Simulation summary

In5GaAs2Sb4 [Cm] / SCAN (remark: doubtful: it includes the strain energy of another functional's geometry) / heat of formation -0.20 eV/atom
orthorhombic ZrIrSi(100) [Pnma], 13.0 Å film / SCAN+rVV10 / electron work function 4.95 eV
rhombohedral SiSn [R3m], Sb-on-Sn substitution (Sb<sub>Sn</sub>) (site 2 of 5), 6.67% Sb / r²SCAN / calculated widest band gap in the vicinity of the Fermi level 0.279 eV / calculated HOMO-LUMO gap 0.000 eV
orthorhombic FeNiPt<sub>5</sub> [Imm2] / r²SCAN (remark: doubtful: it includes the strain energy of another functional's geometry) / heat of formation -0.15 eV/atom
Sr2ScBiO6 [P21/c] / r²SCAN+D3(BJ)-ATM (remark: doubtful) / conduction-band effective mass 0.64 mₑ
monoclinic Ir<sub>2</sub>O<sub>2</sub>F<sub>3</sub>(001) [C2/c], 8.1 Å film / HSE06 / calculated band-gap energy 0.00 eV
orthorhombic Sc<sub>5</sub>Rh<sub>6</sub>Ga(001) [Immm], 20.0 Å film / HSE06 / density of states within about 0.2 eV of the Fermi energy 0.361 states/eV per atom
monoclinic MnIrCl<sub>6</sub> [C2] / rev-vdW-DF2 / magnetization M 0.50 Bohr magnetons per atom
L21 MnPd<sub>2</sub>Sn / HSE06 / calculated band-gap energy 0.00 eV
Ti2ZnN [P63/mmc], S substituting for N, 1 in 8 / HISS / density of states within about 0.4 eV of the Fermi energy 0.379 states/eV per atom
orthorhombic GaAl<sub>2</sub>PAs<sub>2</sub>(100) [Immm], 7.2 Å film / r²SCAN (remark: doubtful) / electron work function 5.05 eV
cubic V<sub>6</sub>AlGe [Pm-3] / HSE06 / density of states within about 0.4 eV of the Fermi energy 0.774 states/eV per atom / spin polarization around the Fermi energy -39.45 % / maximum site-projected spin moment 0.375 μB